Computed values

At the r2SCAN-D4//rev-vdW-DF2 level, the sublimation 1/2 Ru2(C5H4Me)2(CO)4(s) → RuC8H7O2(g) (molecular crystal, space group P21/c, 2 formula units per primitive cell) (remark: the same calculation in rev-vdW-DF2 missed its lab check on differences between like compounds) shows a static sublimation energy (no vibrations) of 183.5 kJ/mol and a sublimation enthalpy at 298 K (estimated as the static energy minus 2RT) of 178.5 kJ/mol.
According to PBE0-D4//rev-vdW-DF2, the sublimation 1/2 Rh2(C3H3N2)2(CO)4(s) → RhC5H3N2O2(g) (C3H3N2 has SMILES c1cn[n-]c1) (molecular crystal, SG Pnma, 4 f.u./primitive cell) (remark: the same calculation in rev-vdW-DF2 missed its lab check on differences between like compounds) has a static sublimation energy (no vibrations) of 179.0 kJ/mol and a sublimation enthalpy at 298 K (estimated as the static energy minus 2RT) of 174.1 kJ/mol.